Simulation summary

monoclinic HfO2(-111) with hydroxyl coverages of 2.3 OH/nm² (terminal) and 2.3 OH/nm² (bridging), reaction O-Hf(NMe2)3* → O-HfH(NMe2)2* + MeN=CH2 (β-hydride elimination; following O-H* + Hf(NMe2)4 → O-Hf(NMe2)3* + HNMe2; the grafted Hf is bonded to two O of the surface), in-plane supercell area 1.31 nm² / rev-vdW-DF2//r2SCAN+rVV10 (remark: not checked against measurements) / ΔE_rxn (separated products) 2.36 eV / energy change of reaction to the separated products at the most favorable site identified 2.13 eV / reaction energy to the adsorbed products, before desorption 1.67 eV / E_des (product) 0.69 eV
polar orthorhombic (Pca21) Hf0.5Zr0.5O2 with Cr on 6.25% of the cation sites and compensating vacancies on 1.56% of the O sites, stress-free, one quasi-random Hf15Zr15Cr2O63 cell / r2SCAN (remark: not checked against measurements) / computed band gap Eg (counting any defect levels) 2.6 eV
substitutional nitrogen impurity (N_O) in amorphous In-Ga-Zn-O of composition In:Ga:Zn = 2:2:1, O site, d(In–O) = 2.04, 2.06, 2.07 Å in the defect-free cell / r2SCAN (remark: a learned potential made the glass; not checked against measurements, and a related check on crystals missed; the RPA puts such levels lower in energy; one site in one model) / trap depth Ec − Et (-1/+1) 0.94 eV
gas-phase reaction SbH2(OSiMe3) → SbH2 + OSiMe3 / a collision-limit estimate on ωB97M(2)//PBE0-D3(BJ) (remark: not checked against measurements) / log10 of the upper-bound first-order rate constant (s⁻¹) in the high-pressure limit at 200 °C -19.3 / log10 of the upper-bound first-order rate constant (s⁻¹) in the high-pressure limit at 300 °C -12.7 / log10 of the upper-bound first-order rate constant (s⁻¹) in the high-pressure limit at 400 °C -8.1
β-trisilicon tetranitride, point defect Mn_Si, total magnetic moment 3 μB for q = 0 and 4 μB for q = -1 / DD-r2SCAN (remark: from an extrapolated curve; such barriers missed their lab check, and real ones can be far lower) / ΔEb for hole capture, q = -1 (classical, from potential energy curves along the configuration coordinate) 0.34 eV
aqueous conversion of [NiCl3(H2O)3] (octahedral, doublet) to [NiCl3(H2O)2] (square pyramidal, doublet), balancing H2O in the liquid state / ωB97M-V/SMD//B3LYP-D4 with no outer waters (remark: not checked against measurements; spin-contaminated) / ΔG°(25 °C) 18.5 kJ/mol
CaTiO3 (perovskite, 8 f.u. cell, 1 Sc in place of Ti, 1 F in place of O), most stable configuration found, fully relaxed cell, P1 symmetry / PBEsol (remark: not checked against measurements) / ω_min of the optical phonons at Γ (40-atom cell, nonanalytic term excluded) 74 1/cm / highest optic-mode wavenumber at the Brillouin-zone centre (cell of 40 atoms, LO–TO splitting omitted) 797 1/cm
electron-attachment-induced fragmentation of gaseous Ni(O2CH) into O2CH⁻ and a neutral nickel atom / CCSD(T)//ωB97X-D3(BJ) (remark: not checked against measurements) / minimum energy thermochemically required for the reaction at 0 K 0.83 eV
lanthanum-doped wurtzite AlN (8.33% of cation sites), 0 GPa, Al44La4N48 quasirandom supercell, single configuration / r2SCAN / stiffened longitudinal acoustic velocity along c 9.77 km/s
gas-phase reaction e + RhOI → RhI + O⁺ + 2e / B2GP-PLYP-D3(BJ)//ωB97X-D3(BJ) (remark: not checked against measurements) / minimum energy thermochemically required for the reaction at 0 K 17.68 eV
bare Rh(111), ordered monolayer of the thiol C12H26S (R-SH → RS* + ½ H2, R = dodecyl), 4.02 molecules per nm², 1 per cell / r2SCAN+rVV10 on rev-vdW-DF2 geometries (remark: this kind of calculation missed its lab check; such changes were mostly too negative) / change in work function after coating (Δφ) -1.56 eV
Ti(NH2)Br4 adsorbed on N/Ti-terminated TiN(100) / rev-vdW-DF2 / N–H bond length in the adsorbate 1.02 Å
α-cristobalite SiO2(101) with 4.9 single silanols per nm², surface O atom (bonded to Si, and to Hf of the adsorbate; 0.2 Å below the adsorbate-free surface's top heavy atom) beside the adsorbed product of the step O-H* + HfCp2Cl2 → O-Hf(C5H5)2Cl* + HCl, coverage 0.61 per nm² / r2SCAN on r2SCAN+rVV10 geometries (remark: the product may have lower forms) / ground-state partial charge on O from Bader analysis -1.46 e / Bader charge on O in the core-hole state, including the charge of the hole -0.84 e
neutral K atom interacting with a neutral Se atom in vacuum, classical trajectories on the repulsive branch of the lowest potential curve found, Se impinging on stationary K, laboratory impact energy / scalar-relativistic r2SCAN (remark: not checked against measurements) / −(1/N)(dE/dx)_n at E = 302 eV 537 eV Å² / −(1/N)(dE/dx)_n at E = 906 eV 945 eV Å² / −(1/N)(dE/dx)_n at E = 3020 eV 1520 eV Å² / −(1/N)(dE/dx)_n at E = 9059 eV 2230 eV Å²
B4 zinc(II) oxide, point defect Hf_Zn / r2SCAN / QTAIM charge of the Hf atom with the defect in the +2 charge state 2.57 e
amorphous InGaZnO4 cooled from the melt at 270 K/ps, O atom (bonded to 2 In and 1 Ga at 1.81 to 2.26 Å), no defects, quench #1 / LAK on r2SCAN geometries (remark: such values missed their lab check; a learned potential made the glass) / ¹⁷O NMR quadrupolar coupling parameter C_Q 4.84 MHz
wurtzite AlN with La on 33.3% of the cation sites, (0001) film at 0% biaxial strain, one quasi-random Al32La16N48 cell / r2SCAN (remark: the same calculation in r2SCAN+rVV10 missed its lab check) / k_t² 3.0 %
adsorbed CH3F on a bare α-Al2O3 (0001) surface, molecularly adsorbed at 0.73 per nm² / r2SCAN+rVV10 (remark: not checked against measurements) / binding energy to the surface (negative if bound) -1.08 eV
amorphous multicomponent oxide with In, Ga and Zn cations in a mole ratio of 10:1:1, O atom (of a hydroxyl; neighbours In at 2.12 Å (which has 6 O), In at 2.27 Å (5 O), In at 2.31 Å (6 O); H at 1.002 Å; 1.0 Å from the defect) at interstitial H (charge +1; as a hydroxyl; nearest metals In at 2.7 Å, In at 2.7 Å, In at 2.8 Å, In at 2.8 Å and In at 2.9 Å) / r2SCAN (remark: such values missed their lab check; a learned potential made the glass) / ¹⁷O NMR quadrupolar coupling parameter C_Q -3.96 MHz / quadrupole asymmetry parameter η 0.30
vapor-phase SiCl2 insertion into a bond of HfCl4 producing Hf(SiCl3)Cl3 / ωB97X-D3(BJ) (remark: the bond is only partly broken in the product) / net atomic charge of Hf in the product from Hirshfeld population analysis 0.53 e / net atomic charge of Si in the product from Hirshfeld population analysis 0.20 e
La,Mo-codoped polar orthorhombic HfO2 (Pca2₁) with 6.25% La and 3.12% Mo on the cation sites, zero external stress, one Hf29La2MoO64 SQS supercell, one domain, index 1 for the long axis and 3 for the polar axis, pointing along P relative to fluorite / PBEsol (remark: not checked against measurements) / piezoelectric tensor component d33 -2.4 pm/V / piezoelectric tensor component d31 -5.0 pm/V / piezoelectric tensor component d32 -1.7 pm/V / piezoelectric tensor component d15 -3.3 pm/V / piezoelectric tensor component d24 8.2 pm/V / film piezoelectric modulus d33,f under substrate clamping, along c -4.47 pm/V
wurtzite MgO with 1 Be for Mg in 16 formula units, cell relaxed at zero pressure / HSE06 on r2SCAN+rVV10 geometries (remark: not checked against measurements; the wurtzite cell's phonons weren't tested) / energy relative to the rock-salt phase 74.0 meV per formula unit
Al–acac cleavage in Al(N(CH3)2)2(acac)* yielding Al(N(CH3)2)2* + acac* on the Al/Ir-terminated IrAl(110) slab, acac: acetylacetonate / rev-vdW-DF2 (remark: this method missed its lab check; the saddle has no imaginary mode on a rigid slab; the barrier may be too low, as DFT didn't follow the whole path) / Ea from the adsorbed reactant 0.94 eV / transition-state energy referenced to the vapor-phase reactant -1.71 eV
gas-phase reaction Ti(OMe)3(OtBu) → Ti(OH)(OMe)3 + Me2C=CH2 / ωB97M(2)//PBE0-D3(BJ) (remark: not checked against measurements) / Δ‡H at 298 K (one step) 219.8 kJ/mol
splitting of chemisorbed CHOH into adsorbed HCO and a hydrogen adatom on Si-terminated NiSi2(111) / harmonic transition-state theory on rev-vdW-DF2 (remark: this method missed its lab check on barriers) / log10(kf/s⁻¹) at 200 °C 10.3 / log10(kf/s⁻¹) at 300 °C 10.8 / log10(kf/s⁻¹) at 400 °C 11.1 / log10 of the site-normalized backward rate constant in s⁻¹ at unit coverages, 300 °C 5.9
zinc-blende GaP (F-43m), Co on Ga's site, charge -1, 3 unpaired electrons, no free-carrier scattering, 1e20 defects/cm³ / HSE06 (partly with r2SCAN force constants) + T-matrix and Boltzmann transport (remark: the same calculation in r2SCAN missed its lab check on dopants that give free carriers; the defect's scattering is probably a little low; leaves out scattering by the defect's spin or reorientation; the change in the bonds probably reaches beyond the atoms calculated) / LTC at 300 K with a 20 nm boundary MFP 7.99 W/(m·K) / LTC at 300 K with a 100 nm boundary MFP 21.1 W/(m·K) / LTC at 300 K with a 1000 nm boundary MFP 52.1 W/(m·K)
the gas-phase dissociation Hdmap⁺ → CH3CH(CH2)OH⁺ (rearranged) + NMe2, parent molecule: 1-dimethylamino-2-propanol / ωB97M-V//ωB97X-D3(BJ) (remark: not checked against measurements) / E_diss at 0 K 1.56 eV
GaF3(01-12) with one added GaF3 unit, reaction Ga* + F* + CH4(g) → Ga(CH3)* + HF(g) at the added Ga atom (originally bonded to 6 F), 2.01 nm² cell / RPBE//r2SCAN+rVV10 (remark: not checked against measurements) / ΔE_uptake of the ligand 0.37 eV
4-layer stack of BN in Ab Bc Cb Ac stacking, sites labeled bottom to top, uppercase for anions and lowercase for cations / LDA (remark: not checked against measurements) / lattice constant set equal to that of the freestanding monolayer 2.489 Å / electrostatic potential jump from the vacuum below to the vacuum above 0.0 mV / out-of-plane 2D polarisation (positive upwards) 0.000 pC/m
indium-doped wurtzite Ga0.75Sc0.25N (12.5% of cation sites), stress-free, one Ga30Sc12In6N48 SQS, most favourable unconstrained ferroelectric reversal path identified in a cell of 48 f.u. / HSE06 on r2SCAN+rVV10 geometries (remark: not checked against measurements) / polarization reversal barrier 84.7 meV per formula unit
the Si-terminated fluorite CoSi2(111) / B20 CoSi(001) junction, listed from the bottom up, matched at 5:3 surface cells, strained by up to 2.5%, each crystal's close-packed rows turned from the last one's by 7° / PBEsol + Landauer transport (remark: the same calculation in r2SCAN missed its lab check on sharp joins of pure metals; an idealized interface; sensitive to the cell, as the crystal has few channels; its magnetic state is unsure) / specific resistance 23.6 fΩ m² / mean electron reflection coefficient for incidence from the bottom CoSi2 layer 96.1 % / ⟨R⟩ from the top CoSi side 60.2 % / area-normalised Landauer conductance, G/A 0.03308 ×10¹⁵ S/m²
adsorbed CH3OH on Co(0001) / detailed balance with unit sticking on optB88-vdW//rev-vdW-DF2 (remark: the same calculation in rev-vdW-DF2 missed its lab check on binding energies) / log₁₀ of the desorption rate coefficient in s⁻¹ at 200 °C 10.0 / log₁₀ of the desorption rate coefficient in s⁻¹ at 300 °C 11.0 / log₁₀ of the desorption rate coefficient in s⁻¹ at 400 °C 11.6